Calculations on electrons in AgZn2InTe4 (I-42m) with r²SCAN+SOC yield a maximum S²σ/τ at room temperature of 1.2 ×10¹⁰ W/(m K² s), a maximum S²σ/τ at 600 K of 5.8 ×10¹⁰ W/(m K² s) and a maximum S²σ/τ at 900 K of 17 ×10¹⁰ W/(m K² s).
Calculations on conduction electrons in In₂Sn₂O₇ (Fd3̄m) with HSE06+SOC yield a maximum S²σ/τ at room temperature of 1.9 ×10¹⁰ W/(m K² s), a maximum S²σ/τ at 600 K of 5.2 ×10¹⁰ W/(m K² s) and a maximum S²σ/τ at 900 K of 9.3 ×10¹⁰ W/(m K² s).